Computed values

Task: estimate the hybrid DFT (HSE06) result for trigonal B6SbP5 (No. 157) (remark: doubtful: it includes the strain energy of another functional's geometry).
Answer: E_mix (ref. BP and BSb, both P63mc) 50.16 meV/atom